Simulation summary

Formula & Symmetry & Theory & Result \\
\hline
CoNi$_2$Ta & Pmmn, no. 59 & RPA@r2SCAN & energy relative to the Amm2 structure 28.84 meV/atom \\
Al$_2$Co & I4/mmm, no. 139 & PBEsol & volume 12.6 Å³/atom \\
ordered SrSe$_{0.5}$Te$_{0.5}$ & P4/nmm, no. 129 & SCAN & mean electron effective mass 0.24 m_e \\
Cr$_2$PdTe$_6$ & P$\bar{3}$1m, no. 162 & r2SCAN+rVV10 & theoretical band gap 0.00 eV \\